According to PET-OMAD-S (machine-learned potential), ordered AlP0.25As0.75 (Pm) (remark: without LO-TO splitting) has a highest phonon wavenumber at q = 0 (without LO–TO splitting) of 403 cm-1.
At the PBEsol+D3 level, ordered Cd0.5Hg0.5Te (Pmn21) (remark: without LO-TO splitting) shows a highest phonon wavenumber at q = 0 (without LO–TO splitting) of 167 cm-1.
At the PET-OMAD-S (machine-learned potential) level, LiTaSe3 (R-3c) (remark: without LO-TO splitting) shows a highest phonon wavenumber at q = 0 (without LO–TO splitting) of 335 cm-1.
According to PBE, Rh2S3 (rhodium sulfide) (R-3c) (at p = 1.5 GPa) (remark: without LO-TO splitting) has a highest phonon wavenumber at q = 0 (without LO–TO splitting) of 417 cm-1.
At the PBEsol level, YScGaN3 (yttrium scandium gallium nitride) (I4mm) (in the unit cell of YScInN3) (remark: without LO-TO splitting) shows a highest phonon wavenumber at q = 0 (without LO–TO splitting) of 584 cm-1.
According to PBEsol, Al4SeS3 (Pm) (remark: without LO-TO splitting) has a highest phonon wavenumber at q = 0 (without LO–TO splitting) of 482 cm-1.
At the PBEsol level, Cd6SeTe5 (Cm) (remark: without LO-TO splitting) shows a highest phonon wavenumber at q = 0 (without LO–TO splitting) of 173 cm-1.
At the PET-OMAD-S (machine-learned potential) level, Ti3PtGe4 (titanium platinum germanide) (Pm) (remark: without LO-TO splitting) shows a highest phonon wavenumber at q = 0 (without LO–TO splitting) of 309 cm-1.
According to PBE, Ni2VSb (Fm-3m) (remark: without LO-TO splitting) has a highest phonon wavenumber at q = 0 (without LO–TO splitting) of 186 cm-1.
At the PBE+D3(BJ) level, ordered In0.5Ga0.5S (P-3m1) (in the unit cell of InGaSe2) (remark: without LO-TO splitting) shows a highest phonon wavenumber at q = 0 (without LO–TO splitting) of 290 cm-1.
According to PET-OMAD-S (machine-learned potential), ordered In0.5Ga1.5O3 (R3) (under uniaxial strain of +2.4% in the [0001] direction) (remark: without LO-TO splitting) has a highest phonon wavenumber at q = 0 (without LO–TO splitting) of 633 cm-1.
At the SevenNet-l3i5 (machine-learned potential) level, Ti2Ga2SnGe (titanium gallium tin germanide) (P4mm) (remark: without LO-TO splitting) shows a highest phonon wavenumber at q = 0 (without LO–TO splitting) of 293 cm-1.